First-principles data

Task: estimate the r2SCAN result for Sr2CAs2BrI (Cm).
Answer: calculated density 3.918 g/cm³, mean nearest-neighbour distance 2.516 Å, unit cell dimension a 9.206 Å, unit-cell parameter b 5.524 Å, c 9.421 Å and lattice angle β of the conventional cell 105.8 deg

Q: What does r2SCAN give for GaSiP (R3m)?
A: The calculated density is 3.533 g/cm³, the mean nearest-neighbour distance is 2.325 Å, the unit cell dimension a is 3.839 Å, the c is 28.45 Å and the avg. NN distance at the Ga site (4 neighbors) is 2.372 Å.

Q: What does r2SCAN give for AgScTe2 (P-4m2)?
A: The calculated density is 4.983 g/cm³, the mean nearest-neighbour distance is 2.803 Å, the unit cell dimension a is 4.606 Å, the c is 6.408 Å and the avg. NN distance at the Sc site (4 neighbors) is 2.799 Å.

Task: estimate the HSE06+D3 result for Sc2H2FBr3 (P3m1).
Answer: calculated density 4.204 g/cm³, mean nearest-neighbour distance 2.324 Å, unit cell dimension a 3.496 Å, c 13.09 Å and avg. NN distance at the F site (6 neighbors) 2.305 Å